DFT results

DD-PBE0 + transition-state theory with r2SCAN prefactors gives H_i defect in amorphous In-Ga-Zn oxide, cation ratio In:Ga:Zn = 5:1:3 (168-atom supercell, sample 1) (remark: a learned potential made the glass; the activation energy is too high, to judge by measurements) a log10 of the diffusivity's Arrhenius prefactor in cm²/s (charge +1, 100 to 400 °C) of -1.3.

HSE06 + transition-state theory with r2SCAN prefactors gives H_i defect in amorphous In-Ga-Zn oxide, cation ratio In:Ga:Zn = 4:2:3 (168-atom supercell, sample 1) (remark: a learned potential made the glass; the activation energy is too high, to judge by measurements) a log10 of the diffusivity's Arrhenius prefactor in cm²/s (charge +1, 100 to 400 °C) of -0.2.

HSE06 (relaxed in HSE06) + transition-state theory with r2SCAN prefactors gives hydrogen interstitial defect in a-In-Zn-O, In/Zn = 1/3 (153-atom supercell, sample 7) (remark: a learned potential made the glass; the activation energy is too high, to judge by measurements) a log10 of the diffusivity's Arrhenius prefactor in cm²/s (charge +1, 100 to 400 °C) of -0.8.

r2SCAN + transition-state theory predicts that interstitial H in amorphous In-Zn oxide (In:Zn = 1:5) (150-atom sample no. 2) (remark: a learned potential made the glass; the activation energy is too high, to judge by measurements) has a log10 of the diffusivity's Arrhenius prefactor in cm²/s (charge +1, 100 to 400 °C) of -1.2.

r2SCAN + transition-state theory gives interstitial H in amorphous In-Ga-Zn oxide (In:Ga:Zn = 2:1:2) (161-atom sample no. 2) (remark: a learned potential made the glass; the activation energy is too high, to judge by measurements) a log10 of the diffusivity's Arrhenius prefactor in cm²/s (charge +1, 100 to 400 °C) of -0.8.

HSE06 (relaxed in HSE06) + transition-state theory with r2SCAN prefactors gives oxygen vacancy (V_O) in amorphous indium gallium zinc oxide with In:Ga:Zn = 1:4:1 (174-atom supercell, sample 6) (remark: a learned potential made the glass; not checked against measurements; corrected for the glass's own relaxation) a log10 of the diffusivity's Arrhenius prefactor in cm²/s (charge +2, 100 to 400 °C) of -1.0.